When fergusonite lutetium niobate is calculated with r²SCAN, the electron band mass is 1.79 m_0.

When tetragonal Ta4Ir5As5 (I-4) is calculated with mBJ, the electron band mass is 0.34 m_0.

When tetragonal CsRbPb2Br6 (P4/mmm) is calculated with r²SCAN, the electron band mass is 0.22 m_0.

When trigonal InAlWO6 (P-31c) (+2.4% (11-20) biaxial strain) is calculated with PBEsol, the electron band mass is 0.87 m_0.

We ran r2SCAN+D3(BJ) on monoclinic CCl3F3Ge (C2/m) (remark: doubtful) and found that its electron band mass is 2.42 m_0.

We ran PBEsol on SrCaAl2O5 (Cm) and found that its electron band mass is 0.44 m_0.

When monoclinic C10H8N6 (P21/c) (+1.12% shear deformation between [100] and [010]) is calculated with r2SCAN+D3(BJ), the electron band mass is 6.62 m_0.

We ran TASK on HfFe2Ge (Fm-3m) (remark: doubtful) and found that its electron band mass is 1.46 m_0.